gaseous MoCl5(NHtBu), name: (tert-butylamido)pentachloromolybdenum
functional: B2GP-PLYP-D3(BJ)//ωB97X-D3(BJ)
remark: not checked against measurements; spin-contaminated; the neutral has a lower form
vertical electron affinity: 3.41 eV

rutile SnO2 (P42/mnm), Sr on Sn's site
functional: r²SCAN with HSE06 band edges
remark: a further charge may be stable
highest stable charge: 0.00 e
lowest stable charge: -2 e

amorphous SiO2 with 4.1 OH/nm², inhibitor layer of aniline (bound by aniline + OH* → C6H6N* + H2O), slab cell with a surface area of 1.45 nm²
functional: rev-vdW-DF2//r²SCAN+rVV10
remark: r2SCAN+rVV10 missed its lab check on layers' densities and losses; one patch of a glass that a learned potential made; the full layer is unfavourable at 200 °C and 100 Pa; the slab has a lower form; this layer may not form
reaction energy per added molecule (from 2.8 to 3.4 per nm²): 0.29 eV
reaction energy per added molecule (from 3.4 to 4.1 per nm²): 0.76 eV

low-density amorphous InGaZnO4 (5.24 g/cm³), In atom (bonded to 5 O; 3.39 Å from the defect) at an O vacancy holding two H (charge 0; as two H on metals; the missing O was bonded to 2 Ga and 1 Zn; nearest metals Ga at 1.9 Å, Zn at 2.1 Å, Ga at 2.2 Å, In at 3.4 Å and Ga at 3.7 Å)
functional: LAK on r²SCAN geometries
remark: such values missed their lab check, which had only other elements; a learned potential made the glass
quadrupole coupling C_Q of ¹¹⁵In: -267 MHz

NiSi(010) (clean surface, Pnma indexing, b = shortest axis), C atom (in CH3; bonded to 3 H, and to Si of the surface) of reacted AlMe3 (split into C2H6Al (on Ni and Si) and CH3 (on Si)), coverage 0.89 × 10¹⁴ cm⁻²
functional: r²SCAN ΔSCF on r²SCAN+rVV10 geometries
remark: its lab check passed, but had no case like this; the thin slab distorts; the surface is metastable, as it has a lower form; other products may be lower
core-level C 1s binding energy (from the Fermi level, calibrated to one measured line): 283.53 eV

In-Ga-Zn oxide (amorphous, 1:4:1 metal atomic ratio), Ga atom (bonded to 5 O at 1.85 to 2.04 Å), quenched sample no. 1, free of defects
functional: LAK on r²SCAN geometries
remark: such values missed their lab check; a learned potential made the glass
quadrupole coupling C_Q of ⁷¹Ga: -19.9 MHz

B-ditantalum pentoxide, vanadium dopant on a Ta site
functional: r²SCAN with HSE06 band edges
remark: this method missed its lab check on levels
zero phonon line (hole capture at charge -1): 2.75 eV
relaxation energy (hole capture at charge -1): 0.76 eV
mean phonon energy (hole capture at charge -1): 82 meV
lower bound on the Huang Rhys factor (hole capture at charge -1): 9.2
classical barrier to nonradiative capture (hole capture at charge -1): 1.31 eV
emission width at 300 K (hole capture at charge -1): 0.61 eV

gas-phase reaction HCl + cyclo[OSiH2OSiH2OSiH2] → HOSiH2OSiH2OSiH2Cl, second reactant: a molecular model of a siloxane ring of three Si; surface modeled: silica
functional: PBE0-D3(BJ)//ωB97X-D3(BJ)
remark: not checked against measurements; part of the path wasn't followed, so the barrier may be higher
activation enthalpy at 298 K (from separated reactants, singlet path): 69.8 kJ/mol

gas-phase dissociative ionization e⁻ + LaH(OMe)2 → La(OMe)2 + H⁺ + 2 e⁻
functional: CCSD(T)//ωB97X-D3(BJ)
remark: not checked against measurements
thermochemical threshold energy at 0 K: 16.36 eV

O2 molecule at an interstitial site in amorphous InGaZnO with an In:Ga:Zn ratio of 4:1:1, charge 0, as a triplet O2 molecule, with O bonded to Zn at 2.33 Å, and O bonded to no metal
functional: DFT-r2SCAN
remark: a learned potential made the glass
O-O bond length: 1.214 Å
highest harmonic wavenumber of the defect's atoms, with the host held: 1507 cm-1
mean Bader charge of that O: -0.07 e

isolated neutral Sn–Re atom pair, lowest electronic state found, classical scattering, repulsive part of the potential, Re projectile on a stationary Sn target, lab-frame energy
functional: scalar-relativistic r²SCAN
remark: not checked against measurements
nuclear stopping cross section (at 257 eV): 685 eV Å²
nuclear stopping cross section (at 771 eV): 1330 eV Å²
nuclear stopping cross section (at 2569 eV): 2540 eV Å²
nuclear stopping cross section (at 7706 eV): 4320 eV Å²

In-Ga-Zn oxide (amorphous, 5:1:3 metal atomic ratio), In atom (bonded to 6 O; 3.05 Å from the defect) at interstitial H (charge +1; as a hydroxyl; nearest metals In at 2.5 Å, In at 2.5 Å, In at 3.0 Å, In at 3.0 Å and In at 3.0 Å)
functional: DFT-r2SCAN
remark: not checked against measurements; a learned potential made the glass; without the cell's charged background, about 0.2 eV higher per unit of positive charge; with the core hole its sign may differ
initial-state In 1s binding-energy shift (relative to its element's mean in the defect-free film): -0.30 eV
initial-state In 1s binding-energy shift (relative to the same atom without the defect): 0.12 eV

F_i in a-In-Ga-O (In:Ga = 1:1), fluoride site at q = -1, F–In bond lengths 2.16 and 2.18 Å, Fermi level at the CBM, referenced to ½F2
functional: HSE06 (relaxed in HSE06)
remark: a learned potential made the glass; not checked against measurements; one site in one model; includes a lasting rearrangement of the glass
formation energy (charge -1): -3.17 eV

GaN(0001), with three Cl for every four top Ga atoms, etch step *GaCl2 + *N + HF(g) + H2O(g) → *GaCl2-F + *N-H + H2O(g) (HF splitting its H-F bond over GaCl2 and N, with H2O as the proton's relay), A = 1.05 nm² per surface cell
functional: r²SCAN+rVV10
remark: not checked against measurements; a higher saddle may lie on the way; other bonds change too; the polar slab has an unscreened field; the saddle covers only a later part of the step
activation barrier (from the adsorbed state): 2.37 eV
transition-state energy (relative to the separated reactants): 0.65 eV

surface reaction CH2CHCHCH2(ads) + O(ads) → CH2CHCCH2(ads) + OH(ads) on Rh(211)
functional: harmonic transition-state theory on rev-vdW-DF2
remark: this method missed its lab check on barriers
log10 of the forward rate constant in s⁻¹ (200 °C, per site at unit coverages): -4.1
log10 of the forward rate constant in s⁻¹ (300 °C, per site at unit coverages): -1.3
log10 of the forward rate constant in s⁻¹ (400 °C, per site at unit coverages): 0.7
log10 of the backward rate constant in s⁻¹ (300 °C, per site at unit coverages): 1.8

the gas-phase ion-pair formation e⁻ + CN → N⁺ + C⁻ + e⁻, parent molecule: cyano radical
functional: B2GP-PLYP-D3(BJ)//ωB97X-D3(BJ)
remark: not checked against measurements
thermochemical threshold energy at 0 K: 20.78 eV

reactant complex of the gas-phase protolysis Ir(C2H4)2Cp + HI → Ir(C2H4)2I + CpH, multiplicity = 1
functional: ωB97X-D3(BJ)
H-C distance (bond that the reaction forms): 2.80 Å
H-C Mayer bond order (bond that the reaction forms): 0.00

gaseous SH(OiPr), name: hydrido(isopropoxo)sulfur
functional: CCSD(T)//ωB97X-D3(BJ)
remark: not checked against measurements; the ion is at best metastable
adiabatic ionization energy: 8.57 eV

4H-carborundum, Si-vacancy-assisted migration of Si-site N, path: the lowest for long-range travel within one plane, charge -2
functional: DFT-HSE06
remark: not checked against measurements
migration barrier: 6.18 eV
migration volume (positive if pressure raises the barrier): 7.8 Å³

the aqueous cleavage of the Si-O bond of Si(OSiH3)2(NH2)-OSiH3 (a cluster model of silicon oxynitride) by HF with H3O⁺, 3 further explicit waters, etchant at 1 mol/L, its parts already together, associative path
functional: ωB97M-V/SMD//B3LYP-D4
remark: this method missed its lab check
Gibbs energy of the reactant complex relative to the separated reactants (25 °C): -6.9 kJ/mol
Gibbs energy of the first transition state relative to the separated reactants (Si-F forms and 2 H transfers, 25 °C): 1.2 kJ/mol
Gibbs energy of the first intermediate relative to the separated reactants (adduct, 25 °C): -42.5 kJ/mol
Gibbs energy of the second transition state relative to the separated reactants (Si-O forms, 25 °C): -3.7 kJ/mol
Gibbs energy of the second intermediate relative to the separated reactants (adduct, 25 °C): -15.9 kJ/mol
Gibbs energy of the third intermediate relative to the separated reactants (adduct, 25 °C): -25.8 kJ/mol

bare (111) surface of Cu2O, ordered monolayer of the thiol C12H10S (R-SH → RS* + H*, R = biphenyl-4-yl, H* on a surface anion), areal density 3.23 nm⁻², 1-molecule supercell
functional: rev-vdW-DF2
remark: a non-stoichiometric surface may be more stable; includes a rearrangement of the surface
mean number of bonds to the surface: 2 per molecule
mean bond length from the molecule's S to the surface's Cu: 2.19 Å

monolayer MoS2, after adsorbing 8.6 Cl per nm², reaction HCl(g) → Cl(surface) + 1/2 H2(g), 1.40 nm² cell
functional: r²SCAN+rVV10
remark: not checked against measurements; a rebuilt layer, which a real surface needn't reach
mean reaction energy (from zero up to this coverage): 0.98 eV

tetragonal P42/nmc phase of HfO2 with Gd (3.12% of cation sites) and Sc (3.12% of cation sites), charge-balanced by vacancies on 1.56% of the O sublattice, zero stress, one Hf30GdScO63 special quasirandom structure (SQS)
functional: r²SCAN+rVV10
remark: the tetragonal cell is distorted, and is tetragonal only on average
volume per cation site: 33.26 Å³

the gas-phase ion-pair formation e⁻ + RhHCl2 → RhHCl⁺ (rearranged) + Cl⁻ + e⁻
functional: PBE0-D3(BJ)//ωB97X-D3(BJ)
remark: not checked against measurements; a ground state's spin is unsure
thermochemical threshold energy at 0 K: 7.54 eV

ZnO (hexagonal, P63mc) with 6.25% B occupancy on the Zn site (2.6×10²¹ cm⁻³), periodic charge-neutral doping, pristine r2SCAN lattice constants, SOC not included
functional: HSE06 on r²SCAN geometries
remark: this method missed its lab check
calculated change in the band gap on doping (between the host-like band edges): -0.424 eV

amorphous InZnO_x (In/Zn = 1/5), Zn atom (bonded to 4 O; 2.28 Å from the defect) at interstitial H (charge -1; as H on metal; nearest metals Zn at 1.7 Å, Zn at 1.9 Å, Zn at 2.3 Å, Zn at 2.6 Å and Zn at 3.1 Å)
functional: LAK on r²SCAN geometries
remark: such values missed their lab check; a learned potential made the glass; usually not the lowest form at this charge
quadrupole coupling C_Q of ⁶⁷Zn: 12.6 MHz

NaCl-type tin antimonide, structure optimized with r2SCAN
functional: r²SCAN + Boltzmann transport with a constant mean free path
remark: this method missed its lab check; without dispersion, so weakly bound layers or chains may lie too far apart
ordinary weak-field Hall coefficient at 295 K (negative if electron-like): -1.24 ×10⁻¹⁰ m³/C

tetragonal (P42/nmc) HfO2 with Al on 6.25% of the cation sites and compensating vacancies on 1.56% of the O sites, clamped to the polar phase's (001) plane at 0% biaxial strain, in its own lowest orientation, one quasi-random Hf30Al2O63 cell
functional: r²SCAN+rVV10
remark: the tetragonal cell is distorted, and is tetragonal only on average
density: 10.099 g/cm³
effective polar phonon frequency: 257 cm-1

substitutional Zn at the Ir site 2.3 Å below the Al/Ir-terminated IrAl(110) surface
functional: r²SCAN+rVV10 on rescaled rev-vdW-DF2 geometries
remark: the same calculation in rev-vdW-DF2 missed its lab check on pure metals
substitution energy (Zn taken from solid Zn, Ir returned to solid Ir): 1.53 eV
segregation energy (from the like site 4.4 Å deep, negative if this site is favored): -0.60 eV

otherwise H-passivated (111) surface of Si, band of the rock of SiH3 bonded to Si (2 modes per cell) at the reacting site after the step SiH4(g) → SiH3* + H* (at two neighbouring top atoms (bare Si and bare Si)), A_cell = 1.2 nm²
functional: r²SCAN+rVV10
remark: the product may have lower forms
harmonic wavenumber (intensity-weighted mean): 519 cm-1
harmonic wavenumber with D in place of H: 422 cm-1

(338)/[1-10] STGB in C11b WSi2
functional: PBEsol + Landauer transport
remark: the same calculation in r2SCAN missed its lab check on pure metals' clean boundaries; a lower structure may exist; sensitive to the cell, as the crystal has few channels
specific resistance: 18.8 fΩ m²
mean electron reflection probability: 75.4 %
Landauer conductance per area: 0.04018 ×10¹⁵ S/m²

Co (P63/mmc), cleavage through a sheet of Ni on Co sites in the (0001) plane, 4.78 Ni per nm² or 1 per 4 primitive cells of the plane, neutral cell, cut between atomic planes 1.98 Å apart
functional: DFT-PBEsol
largest atomic magnetic moment (at a rigid opening of 2.2 Å): 1.76 μB
largest atomic magnetic moment (rigidly separated, far apart): 1.75 μB